Computed values

amorphous Zr64Hf16Al12Si8 oxynitride with 29% N was studied in r2SCAN+rVV10 (remark: a learned potential made the glass), where its density equals 5.880 g cm⁻³, its modulus of elasticity in tension equals 150 GPa, its mean coordination of the cations equals 5.77, its bond length (mean) equals 2.090 Å and its energy of formation ΔE_f equals -2.95 eV per atom.

Within r²SCAN, amorphous silicon boron calcium oxynitride (B/(Si+B+Ca) = 0.3, Ca/(Si+B+Ca) = 0.13, N/(N+O) = 0.54) (remark: a learned potential made the glass) is found to have a total dielectric constant (electronic + ionic) of 7.53.

Within r²SCAN, amorphous aluminum boron oxynitride (B/(Al+B) = 0.33, N/(N+O) = 0.24) (remark: a learned potential made the glass) is found to have a total dielectric constant (electronic + ionic) of 7.22.

amorphous Ge₀.₄₄Nb₀.₃₂Si₀.₂₄O₂.₁₆ was studied in r²SCAN (remark: a learned potential made the glass), where its total dielectric constant (electronic + ionic) equals 7.93.

amorphous Si33Sb20Te32Se15 was studied in r²SCAN (remark: a learned potential made the glass), where its total dielectric constant (electronic + ionic) equals 14.8.

Within r2SCAN+rVV10, amorphous hafnium lanthanum oxynitride (La/(Hf+La) = 0.39, N/(N+O) = 0.39) (remark: a learned potential made the glass) is found to have a density of 8.242 g cm⁻³, a modulus of elasticity in tension of 111 GPa, a mean coordination of the cations of 6.02, a bond length (mean) of 2.299 Å and an energy of formation ΔE_f of -2.90 eV per atom.

amorphous Si₀.₅₇B₀.₁₇Al₀.₁₄Ti₀.₁₂O₁.₈₄₅ was studied in r2SCAN with HSE06's shift (remark: a learned potential made the glass), where its computed Tauc bandgap E_g equals 5.06 eV and its refractive index n at λ = 633 nm equals 1.538.

amorphous Nb₀.₅Ta₀.₃₄Zr₀.₁₆O₂.₄₂ was studied in r2SCAN+rVV10 (remark: a learned potential made the glass), where its density equals 5.688 g cm⁻³, its modulus of elasticity in tension equals 88.2 GPa, its mean coordination of the cations equals 5.88, its bond length (mean) equals 2.003 Å and its energy of formation ΔE_f equals -3.02 eV per atom.

amorphous Ge₀.₁Sb₀.₂₈Se₀.₄₂S₀.₂ was studied in r2SCAN+rVV10 (remark: a learned potential made the glass), where its density equals 4.510 g cm⁻³, its modulus of elasticity in tension equals 17.5 GPa, its average CN equals 2.52, its bond length (mean) equals 2.505 Å and its energy of formation ΔE_f equals -0.217 eV per atom.

Within r²SCAN, amorphous Si73Ca16Al11 oxide (remark: a learned potential made the glass) is found to have a total dielectric constant (electronic + ionic) of 5.57.

amorphous Nb43Te57 oxide was studied in r²SCAN (remark: a learned potential made the glass), where its total dielectric constant (electronic + ionic) equals 29.4.

amorphous Si73H27 at 1.936 g/cm³ was studied in r2SCAN+rVV10 (remark: a learned potential made the glass), where its modulus of elasticity in tension equals 69.0 GPa, its average CN equals 3.98, its bond length (mean) equals 2.351 Å, its energy of formation ΔE_f equals 0.207 eV per atom and its P equals 0.28 GPa.

amorphous lanthanum hafnium aluminum oxynitride (Hf/(La+Hf+Al) = 0.24, Al/(La+Hf+Al) = 0.22, N/(N+O) = 0.48) was studied in r2SCAN+rVV10 (remark: a learned potential made the glass), where its density equals 6.641 g cm⁻³, its modulus of elasticity in tension equals 94.1 GPa, its mean coordination of the cations equals 5.57, its bond length (mean) equals 2.330 Å and its energy of formation ΔE_f equals -2.56 eV per atom.

amorphous Si₀.₉₄Zn₀.₀₆O₁.₉₄ was studied in r²SCAN (remark: a learned potential made the glass), where its total dielectric constant (electronic + ionic) equals 4.08.

amorphous Zr₀.₆₉Ti₀.₃₁O₂ was studied in r²SCAN (remark: a learned potential made the glass), where its total dielectric constant (electronic + ionic) equals 24.0.

Within r2SCAN+rVV10, amorphous Sn₀.₆₄In₀.₁₇Si₀.₁W₀.₀₉O₂.₀₀₅ (remark: a learned potential made the glass) is found to have a density of 6.332 g cm⁻³, a modulus of elasticity in tension of 110 GPa, a mean coordination of the cations of 5.58, a bond length (mean) of 2.031 Å and an energy of formation ΔE_f of -1.91 eV per atom.